DFT (r2SCAN) predicts that neutral Nb_Hf in hafnium tantalum niobium carbide HfTaNbC₃ [Imm2, no. 44] (30-atom cell, from the pure elements) has a formation enthalpy of 0.99 eV.

PET-MAD-S 1.6 (machine-learned potential) gives a neutral S interstitial in Ni3S4 [Fd-3m] (28-atom cell, S-rich) a formation enthalpy of 3.16 eV.

DFT (PBE) predicts that neutral Hᵢ in intermetallic TiNbAl₆ [C2/m, no. 12] (24-atom cell, from the pure elements) (remark: doubtful: it includes the strain energy of another functional's geometry) has a formation enthalpy of 0.34 eV.

PET-OMat-S (machine-learned potential) gives neutral Ga_In (site 1 of 3) in indium gallium aluminum nitride In₃Ga₂Al₃N₈ [P3m1, no. 156] (48-atom cell, from the pure elements) a formation enthalpy of -1.55 eV.

DFT (r2SCAN) predicts that neutral V_F (site 3 of 4) in magnesium cadmium fluoride Mg₃CdF₈ [P2/m, no. 10] (24-atom cell, from the pure elements) (remark: doubtful) has a formation enthalpy of 5.35 eV.

DFT (r2SCAN) predicts that neutral V_Sn in tin ditelluride [I4₁/amd, no. 141] (24-atom cell, Sn-rich) has a formation enthalpy of 1.56 eV.

MACE-MPA-0+D3(BJ) (machine-learned potential) gives a neutral O vacancy in MgZnO2 [P-4m2] (32-atom cell, from the pure elements) a formation enthalpy of 5.42 eV.

DFT-LDA predicts that neutral V_Sb (next to 3 Al and 1 Ga) in indium gallium aluminum antimonide InGaAlSb₃ [P3m1, no. 156] (24-atom cell, from the pure elements) (remark: doubtful: it includes the strain energy of another functional's geometry) has a formation enthalpy of 3.39 eV.

PBE+D3(BJ) gives neutral Nᵢ in niobium disulfide [P6₃/mmc, no. 194] (24-atom cell, Nb-rich) a formation enthalpy of 1.30 eV.

DFT-LDA predicts that neutral V_Cr in rhombohedral chromium(III) chloride (32-atom cell, Cl-rich) (remark: doubtful: it includes the strain energy of another functional's geometry) has a formation enthalpy of -0.35 eV.

DFT-LDA gives neutral Fᵢ in Zr₃Se₄Te₂ [P3m1, no. 156] (36-atom cell, from the pure elements) (remark: doubtful: it includes the strain energy of another functional's geometry) a formation enthalpy of -2.76 eV.

DFT (PBEsol) predicts that a neutral N vacancy in WN [P-3m1] (36-atom cell, W-rich) has a formation enthalpy of 0.71 eV.